Computed values

| formula | space group | method | result |
|---|---|---|---|
| ScGa₃Al₂ | P-3m1 | r2SCAN, from the optical spectrum | intraband plasma frequency 4.26 eV |
| Hg₄O | Pmma | r2SCAN+rVV10 | lowest of the three principal plasma energies 0.94 eV; α_sol (flat surface) 55 %; plasmonic quality factor −ε1/ε2 at 633 nm 0.00; reflectance at 633 nm 49 %; T_vis (daylight, 10 nm thick film) 19 %; polarization contrast in reflectance at 633 nm 6 points |